DFT results

Q: What does vdW-DF2 give for neutral S_Se (site 7 of 7) in trigonal Ti₂Sn₂SSe₇ (space group P3m1) (36-atom cell, chemical potentials of the pure elements) (remark: doubtful: it includes the strain energy of another functional's geometry)?
A: The defect formation energy is -0.53 eV.

Task: estimate the SOGGA result for neutral Nᵢ in monoclinic Ca₄Mg (space group Cc) (30-atom simulation cell, Ca-rich chemical potentials) (remark: doubtful: it includes the strain energy of another functional's geometry).
Answer: defect formation energy -2.00 eV

Task: estimate the r2SCAN+D3(BJ) result for a neutral Ar interstitial in H6CdI2C2N2O2 (space group P-1) (30-atom cell, from the pure elements).
Answer: defect formation energy 1.04 eV

Q: What does r2SCAN give for monoclinic CsTiTe₂ (space group C2/c) (remark: doubtful)?
A: The mean electron mass is 1.77 m_e.

Task: estimate the PBEsol result for Y substituting for La (6-fold site) in La3NbO7 (space group Pnma) (1 in 12).
Answer: lattice constant a 7.652 Å, lattice constant b 11.05 Å, lattice constant c 7.644 Å, mean distance from the doped site to its 6 nearest neighbours 2.312 Å and change in volume per atom -0.709 %

Q: What does PBEsol give for tetragonal MgCu₂GeSe₄(100) surface (space group I4̄2m) (slab thickness = 14.3 Å)?
A: The electron affinity is 5.05 eV.

Task: estimate the PBEsol result for monoclinic Fe₂Pd₈Al (space group C2/m).
Answer: density of states within about 0.4 eV of the Fermi level 0.744 states/eV per atom, spin polarisation near the Fermi level -41.02 %, shear modulus (Hill average) 63.56 GPa, Young's modulus (Hill average) 171.7 GPa, largest spin moment on one atom 3.193 μB and Poisson's ratio (Hill average) 0.350

Q: What does r2SCAN give for neutral V_Hf (next to 3 C and 3 N) in trigonal HfZrCN (space group P3m1) (calculated in a cell of 32 atoms)?
A: The density of states within about 0.4 eV of the Fermi level is 0.291 states/eV per atom.

Task: estimate the AM05 result for the (11-20) surface of PtCuAl3 (space group P3m1) (4.2 Å film).
Answer: calculated band gap 0.00 eV

Task: estimate the EV93 result for O_F (site 1 of 2) in monoclinic MgMoF₆ (space group C2/m) (sublattice concentration 1/24).
Answer: net spin moment of the cell 6.999 μB and largest spin moment on one atom 1.760 μB

Q: What does HISS give for Re substituting for Mg in Mg2C3 (space group Pnnm) (6.25% Re)?
A: The calculated widest gap near the Fermi level is 1.183 eV, the calculated gap between filled and empty levels is 1.183 eV, the net spin moment of the cell is 1 μB and the largest spin moment on one atom is 0.452 μB.

Task: estimate the PBEsol result for cubic ScCoPtGa (space group F4̄3m) (remark: without LO-TO splitting).
Answer: top optical phonon 274 cm-1